Calculated properties

[r2SCAN+rVV10] hydroxylated m-ZrO2(001) (7.5 bridging OH nm⁻²) after exchange of 5.6 OH nm⁻² for Cl, removal of one surface atom as ZrCl4(g), 1.07 nm² cell (remark: not checked against measurements; an upper bound): removal energy of the most easily removed site found, with surface species providing any ligands = 3.96 eV
[r2SCAN+rVV10] β-Si3N4(0001) with NH2 and NH coverages of 6.0 and 6.0 nm⁻², band of the Si-N stretch of NH2 bonded to Si (mixed with the motion of the slab's own bonds; the lower in wavenumber of 2 such; one mode per cell) at the reacting site after the step Ru(dmbd)(CO)3 → Ru(dmbd)(CO)2* + CO (dmbd = 2,3-dimethylbutadiene), 1.5 nm² cell (remark: such values missed their lab check in r2SCAN+rVV10; the product may have lower forms): harmonic vibrational frequency = 808 1/cm, harmonic wavenumber with deuterium substituted for hydrogen = 775 1/cm
[r2SCAN] amorphous gallium zinc oxide with an atomic Ga:Zn ratio of 5:1, O atom (bonded to 3 Ga; 2.66 Å from the defect) at an O vacancy with one H 2.4 Å away (charge -1; as H on metal; the missing O was bonded to 3 Ga; the metals nearest to the vacant site are Ga at 1.5 Å, Ga at 1.7 Å, Ga at 2.1 Å, Ga at 3.1 Å and Zn at 3.4 Å) (remark: such values missed their lab check; a learned potential made the glass; metals trap two of the electrons): ¹⁷O C_Q = 5.58 MHz, asymmetry parameter of the nuclear quadrupole interaction = 0.56
[B2GP-PLYP-D3(BJ)//ωB97X-D3(BJ)] gaseous SeCl(NEt2), name: chloro(diethylamido)selenium (remark: not checked against measurements; the ion is at best metastable): adiabatic ionization potential = 7.92 eV
[B2GP-PLYP-D3(BJ)//ωB97X-D3(BJ)] the gas-phase dissociative electron attachment e⁻ + Ti(OMe)3(OSiMe3) → Ti(OMe)3 + OSiMe3⁻ (remark: not checked against measurements): reaction threshold energy from thermochemistry at 0 K = 2.07 eV
[r2SCAN on HSE06 geometries] magnesium monoxide (MgO) (Fm-3m), gold-for-magnesium substitution (AuMg), charge 0, spin 1/2, about D4h symmetry, nucleus: Mg with 6 O at 1.93 to 2.13 Å, 4.3 Å from the atom with the most spin, mean of 2 alike: e²qQ/h for ²⁵Mg = -11.2 MHz, net unpaired spin inside the atomic Voronoi polyhedron = -0.001 electrons
[rev-vdW-DF2] (0001) face of bare rhenium, ordered monolayer of the carboxylic acid C19H38O2 (R-COOH → RCOO* + ½ H2, R = octadecyl), 5.08 molecules per nm², 1 per cell (remark: this kind of calculation missed its lab check; such changes were mostly too negative): ΔWF upon coating = -1.89 eV
[optB88-vdW on rev-vdW-DF2 geometries] WO3(001) (monoclinic, clean surface), ordered monolayer of the thiol C7H8S (R-SH → RS* + H*, R = benzyl, H* on a surface anion), 3.69 molecules per nm², 2 per cell (remark: not checked against measurements; protons moved, so the layer isn't quite the equation's product): per-molecule reaction energy ΔEr (from the uncoated surface and gaseous reactant, ΔEr < 0 favorable) = -1.59 eV